Within one-shot HSE06 on r²SCAN+rVV10 orbitals and geometries, a free-standing (101) film of 6 cation layers cut from tetragonal (P42/nmc) Hf0.5Zr0.5O2 (indexed on a 3.6 × 3.6 × 5.2 Å cell, Hf and Zr in alternate planes, bare, doped with 1 Ce for Hf per 45 Å² cell, dopants in the second cation layer) (remark: not checked against measurements) is found to have a ΔE_sol per Ce, C1 CeO2 → m-HfO2 of 0.223 eV per Ce.
Within DD-r²SCAN, Sc on Zr's site next to a vacancy of O in monoclinic ZrO2 (space group P21/c) (in its lowest form at each charge) (remark: not checked against measurements) is found to have a min eig(Pij), elastic dipole tensor, q = +1, EF − E_VBM = 0 (positive for expansion) of -6.0 eV, a middle of the three eigenvalues of the elastic dipole P, charge state q = +1, Fermi level pinned at the VBM, P > 0 for expansion of -0.9 eV and a P1 in the +1 charge state for EF = Ev (elastic dipole principal values ordered P1 ≥ P2 ≥ P3, positive for dilatation of the crystal) of 1.3 eV.
a V adatom on Pd(100) was studied in DFT-PBEsol (remark: the same calculation in r2SCAN+rVV10 missed its lab check on metal adatoms; the adatom is metastable, as it's lower once it enters or rearranges the surface), where its Ead, free-atom reference (negative for exothermic adsorption) equals -6.356 eV.
An ordered monolayer of the thiol C12H10S (R-SH → RS* + H*, R = biphenyl-4-yl, H* on a surface anion) on bare rutile SnO2(110) (Γ = 4.66 molecules nm⁻², 2/cell) was studied in rev-vdW-DF2 (remark: this kind of calculation missed its lab check; sensitive to the slab's thickness), where its z_max(molecules) − z_max(uncoated surface), excluding H atoms equals 9.3 Å.
An O atom (bonded to 1 In, 2 Ga and 1 Zn at 1.95 to 2.21 Å) in amorphous indium gallium zinc oxide with an atomic ratio of In:Ga:Zn = 2:3:1 (defect-free, melt-quenched sample 8) was studied in HSE06 on r²SCAN geometries (remark: such values missed their lab check; a learned potential made the glass), where its ¹⁷O quadrupolar coupling constant C_Q equals -3.07 MHz.
Within r²SCAN-D4//ωB97X-D3(BJ), the reactant adduct in the vapor-phase ligand-exchange step ScBr3 + BCl3 → ScBr2Cl + BBrCl2 (multiplicity: singlet) (remark: not checked against measurements) is found to have an enthalpy change from the free reactants at 298 K of -52.9 kJ/mol.
Si interface diffusion at the Cu(111) ∥ β-Si3N4(0001) CSL interface (9:1 coincidence cell, rotation angle 0°, Si3N4 strained by -0.3% and -0.3%) was studied in DFT-PBEsol (remark: the same calculation in r2SCAN missed its lab check; an idealized interface; may depend on the cell's width), where its diffusion barrier of the Si interstitial or interstitialcy along [-101] equals 2.03 eV and its diffusion barrier of the Si interstitial or interstitialcy along [1-21] equals 2.03 eV.
An O atom (in MoO2; bonded to Mo, and to Hf of the surface) of the adsorbed product of the step O-H* + O-MoO2Cl* → (O)2MoO2* + HCl (earlier: MoO2Cl2 binds at O-H and loses Cl as HCl) on hydroxylated m-HfO2(001) slab with 7.6 bridge-bonded OH per nm² of surface (adsorbed at an areal density of 0.95/nm²) was studied in r²SCAN ΔSCF on r²SCAN+rVV10 geometries (remark: not checked against measurements; the product may have lower forms), where its O 1s XPS chemical shift referenced to the O atom bonded to Mo in the free MoO2Cl2 molecule equals -2.78 eV, its O 1s BE shift, initial-state part (reference: O bonded to Mo in gas-phase MoO2Cl2) equals -1.41 eV and its O 1s BE shift due to final-state effects, referenced to O bound to Mo in MoO2Cl2 vapor equals -1.37 eV.
a free-standing (101) slab of tetragonal (P42/nmc) HfO2 with 6 cation layers (indexed on a 3.6 × 3.6 × 5.2 Å cell, with 2 H2O taken up on each face, doped with 1 La for Hf and 1 interstitial H per 45 Å² cell, dopants in the second cation layer at the face with the lower vacuum level before doping) was studied in r²SCAN+rVV10 (remark: not checked against measurements; the doped film is only metastable), where its mean effective coordination number (ECoN) of La equals 7.7, its average La bond length equals 2.450 Å, its average atoms-in-molecules (AIM) charge on lanthanum equals 2.17 e, its minimum separation d_min between lanthanum and hydrogen atoms equals 4.22 Å and its average change in bond vectors far from the dopants equals 0.14 Å.
The reaction Al-O + H2 → Al-H + H-O of one molecule with one Al-O bond in amorphous phase of Al3O3N (for one typical Al–O bond of length 1.76 Å, Al bound to 2 O and 2 N, departing O bound to 3 Al, Al–O–Al angles of 93° and 137° to this bond) was studied in PBE0-D3(BJ) on r²SCAN+rVV10 geometries (remark: not checked against measurements; a learned potential made the glass; the search is unsure in glasses with a metal), where its energy of the pre-reaction complex relative to the gas-phase molecule and the bare glass equals 0.48 eV.
the surface reaction SiF4* → SiF3* + F* over IrSi(011), Si-terminated, axes b < a < c, with a preadsorbed Cl density of 5.1 per nm² (in-plane cell area 1.57 nm²) was studied in harmonic transition-state theory on r²SCAN+rVV10//rev-vdW-DF2 (remark: the same calculation in rev-vdW-DF2 missed its lab check on clean surfaces' barriers; the layer rearranges into a higher form than its reference, and a lower one may exist), where its lg(k_fwd/s⁻¹) at 200 °C equals -2.6, its lg(k_fwd/s⁻¹) at 300 °C equals -0.2, its lg(k_fwd/s⁻¹) at 400 °C equals 1.5, its log10 kb (s⁻¹ per site, unit coverages) at 300 °C equals 1.0 and its log10 of the reactive uptake coefficient at 300 °C, excluding site blocking by the layer equals -13.0.
The band of the antisymmetric deformation of CH3 bonded to Si (2 modes per cell) at the reacting site after the step SiH3CH3(g) → SiH3* + CH3* (at the two atoms of one dimer (bare Si and bare Si)) on otherwise hydrogen-saturated 2×1 silicon (001) surface (in-plane cell area of 2.4 nm²) was studied in DFT-PBEsol (remark: not checked against measurements; the product may have lower forms), where its infrared intensity I⊥ (per cell, field perpendicular to the surface plane) equals 0.5 km/mol.
An O atom (bonded to 3 In; 3.52 Å from the defect) at an O vacancy holding two H (charge +2; as one H on metal and a hydroxyl; the missing O was bonded to 3 In; nearest metals In at 2.0 Å, In at 2.1 Å, In at 2.3 Å, Zn at 3.4 Å and In at 3.6 Å) in amorphous indium zinc oxide with an atomic In:Zn ratio of 5:1 was studied in DFT (r2SCAN) (remark: such values missed their lab check; a learned potential made the glass), where its ¹⁷O quadrupolar coupling constant C_Q equals 3.68 MHz and its EFG asymmetry parameter η equals 0.61.
Within DFT (r2SCAN), a Zn atom (bonded to 4 O; 3.26 Å from the defect) at interstitial H (charge -1; as H on metal; nearest metals Zn at 1.7 Å, Zn at 1.8 Å, Zn at 1.9 Å, Zn at 2.6 Å and Zn at 3.3 Å) in amorphous Ga-Zn oxide (Ga:Zn = 1:2) (remark: not checked against measurements; a learned potential made the glass; usually not the lowest form at this charge; without the cell's charged background, about 0.2 eV higher per unit of positive charge; with the core hole its sign may differ) is found to have a Zn 1s binding energy shift without final-state effects, relative to the Zn average in the defect-free film of -0.49 eV and a defect-induced initial-state shift in the Zn 1s binding energy of the same atom of -0.08 eV.
Within DFT-PBEsol, Bi_5 on clean Ge(100)-p(2×2) with buckled dimers (lowest-lying isomer found, unreacted with the support) (remark: the same calculation in r2SCAN+rVV10 missed its lab check; may include a change of the surface itself) is found to have an island binding energy per atom with respect to well-separated adatoms (> 0 if bound) of 0.48 eV and a ΔE for detaching one adatom to infinite separation on the surface of 0.06 eV.
the oxidation of the In–P bond in the InP cluster model In(OH)2(H2O)-PH2 by H2O2 in aqueous solution (stepwise oxidation mechanism, +1 explicit H2O, 1 M etchant) was studied in r²SCAN-D4/SMD//B3LYP-D4 (remark: this method missed its lab check; includes the metal's uptake of water; the metal may hold too few waters), where its Gibbs free energy of the fourth transition state (In-P bond cleavage) relative to the separated reactants at 25 °C equals -278.6 kJ/mol and its Gibbs free energy change from the separated reactants to the product complex at 25 °C equals -306.3 kJ/mol.